First-principles data

Formula, Space group, Method, Bulk modulus [GPa]
Ti₅W₃B₄N₄, "Pmm2, no. 25", r2SCAN meta-GGA, 302